compound, symmetry, theory, remark, enthalpy of formation [eV atom⁻¹]
AgLiCdSiSeS3, "P1, no. 1", DFT (PBEsol), -, -0.68
BiSbGe2O7, "C2, no. 5", r2SCAN meta-GGA, -, -1.59
Ag2CuAlSn, Fmm2, MACE-MPA-0 (machine-learned potential), doubtful: it includes the strain energy of another functional's geometry, 0.11
Cd2Zn3SeSTe3, "Cm, no. 8", PET-MAD-S 1.6+D3(BJ) (machine-learned potential), -, -0.63
HfZr2TiN4, P3m1, PET-MAD-S 1.6 (machine-learned potential), -, -1.91
Co6Pd2FeNi, Amm2, HSE06 hybrid DFT, doubtful: it includes the strain energy of another functional's geometry, -0.04
cubic Mn2FeGa, -, r2SCAN meta-GGA, doubtful: it includes the strain energy of another functional's geometry, 0.09
SrCaCr2O8, "I-4m2, no. 119", r2SCAN+rVV10, -, -2.56
Cu3ZnAl2, "Imma, no. 74", r2SCAN+rVV10, doubtful: it includes the strain energy of another functional's geometry, -0.19
Zr2AuAl2, "P4/mbm, no. 127", HSE06 hybrid DFT, doubtful: it includes the strain energy of another functional's geometry, -0.66
KLaSSe, R3m, DFT-LDA, doubtful: it includes the strain energy of another functional's geometry, -1.89
TaAlB, "Cmcm, no. 63", PET-OMAD-S (machine-learned potential), -, -0.57